DFT (r2SCAN) run on rhombohedral Ti-Cu-Al compound Ti2CuAl3 [R-3m], +1.5% biaxial strain parallel to (11-20) finished: mean density of states in a window of roughly ±0.2 eV centred on E_F = 0.456 states/eV per atom, spin polarization near E_F = -42.13 %, largest local magnetic moment (spin contribution) = 0.827 μ_B, energy relative to the unstrained structure = 6.010 meV atom⁻¹, avg. in-plane stress (+ = tension) = 4.145 GPa